First-principles data

indium- and tantalum-codoped HfO₂, space group Pbcn (No. 60), cation-site fractions 12.5% In and 12.5% Ta, fully relaxed, single Hf₂₄In₄Ta₄O₆₄ SQS; HSE06 on r2SCAN+rVV10 geometries (remark: not checked against measurements); calculated electronic band gap (counting any defect levels) 5.61 eV
polar orthorhombic (Pca21) ZrO2 with Nd on 12.5% of the cation sites and compensating vacancies on 3.12% of the O sites, stress-free, one quasi-random Zr28Nd4O62 cell; HSE06 on r2SCAN+rVV10 geometries (remark: not checked against measurements; the polar phase is strongly distorted; 4f levels left out); calculated electronic band gap (counting any defect levels) 5.20 eV
rock salt GaN, at the equilibrium lattice parameters; r2SCAN (remark: the same calculation in HSE06 missed its lab check); calculated electronic band gap 1.28 eV
perovskite BaTiO₃:Zr (2 Zr_Ti per 8 f.u.), one SQS realization, zero-stress geometry, s.g. Cm; PBEsol (remark: not checked against measurements); calculated electronic band gap 2.43 eV
the 180° domain wall on (100) in polar orthorhombic (Pca21) HfO2, with the tetragonal pattern kept and the polar layers in register, strained across the polar axis by +3% along a and 0% along b; r2SCAN+rVV10 (remark: not checked against measurements); calculated electronic band gap (of a single domain, on the supercell's k-mesh) 4.98 eV; calculated electronic band gap (with the walls, on the supercell's k-mesh) 4.96 eV; ΔE_v (relative to single domain) 0.03 eV; conduction band edge energy referenced to the single-domain conduction band edge 0.01 eV
planar-constrained hexagonal h-AlN with 16.7% of the cations replaced by Sc, epitaxially strained to the (0001) plane of the wurtzite phase at 0% biaxial strain, single Al₄₀Sc₈N₄₈ SQS; HSE06 on r2SCAN+rVV10 geometries (remark: this method missed its lab check); calculated electronic band gap (counting any defect levels) 3.20 eV
antipolar Pbca phase of HfO₂ with Al and Nb substituted on 6.25% and 6.25% of the cation sites, respectively, fully relaxed, single Hf₂₈Al₂Nb₂O₆₄ SQS; HSE06 on r2SCAN+rVV10 geometries (remark: not checked against measurements); calculated electronic band gap (counting any defect levels) 4.61 eV
Ti-site-substituted TiO₂ of α-PbO₂ type containing 6 Ge per 8-formula-unit cell, one quasi-random cell, stress-free, space group Pc; HSE06 on r2SCAN+rVV10 geometries (remark: not checked against measurements; the α-PbO2-type cell's phonons weren't tested); calculated electronic band gap 4.56 eV
w-Al₀.₇₅Sc₀.₂₅N:La with La at 2.08% of cation sites, fully relaxed, single Al₃₅Sc₁₂LaN₄₈ SQS; HSE06 on r2SCAN+rVV10 geometries (remark: this method missed its lab check); calculated electronic band gap (counting any defect levels) 4.51 eV
germanium-substituted ZrO₂ in the antipolar Pbca structure with a dopant cation fraction of 12.5% and plane-by-plane filling of contiguous cation planes normal to the polar cell's b axis, unstrained Zr₂₈Ge₄O₆₄ supercell; HSE06 on r2SCAN+rVV10 geometries (remark: not checked against measurements); calculated electronic band gap (counting any defect levels) 5.15 eV
tetragonal (P42/nmc) Hf0.5Zr0.5O2 with Al on 3.12% of the cation sites, Ga on 3.12% of the cation sites and compensating vacancies on 1.56% of the O sites, stress-free, one quasi-random Hf15Zr15AlGaO63 cell; HSE06 (remark: not checked against measurements; the tetragonal cell is distorted, and is tetragonal only on average); calculated electronic band gap (counting any defect levels) 5.79 eV
5-layer stack of WSe2 in AbA BaB CbC BcB CbC stacking, stacking sequence read from the bottom up, capital letters denote anions; HSE06 on r2SCAN+rVV10 geometries (remark: not checked against measurements); calculated electronic band gap 1.61 eV
planar-constrained hexagonal h-ZnO with 4.17% of the cations replaced by Sr, fully relaxed, single Zn₄₆Sr₂O₄₈ SQS; HSE06 on r2SCAN+rVV10 geometries (remark: this method missed its lab check); calculated electronic band gap (counting any defect levels) 2.76 eV
antipolar o-ZrO₂ (Pbca) with Si substituted at 6.25% of the cation sites, +2% biaxial strain relative to the polar phase's (001) plane, lowest-energy orientation for this phase, one Zr₃₀Si₂O₆₄ SQS cell; r2SCAN+rVV10 (remark: not checked against measurements); calculated electronic band gap (counting any defect levels) 4.02 eV
antipolar o-Hf₀.₅Zr₀.₅O₂ (Pbca) containing 3.12% La and 3.12% Sc on a cation basis plus compensating V_O on 1.56% of the O sublattice, fully relaxed, single Hf₁₅Zr₁₅LaScO₆₃ SQS; HSE06 on r2SCAN+rVV10 geometries (remark: not checked against measurements); calculated electronic band gap (counting any defect levels) 5.26 eV
1L SnSe₂ on 1L HfSe₂ with parallel alignment and AbC-AbC stacking order, atomic planes listed from the bottom, A/B/C for anions, layers strained to share one in-plane unit cell; LDA (remark: not checked against measurements); calculated electronic band gap 0.30 eV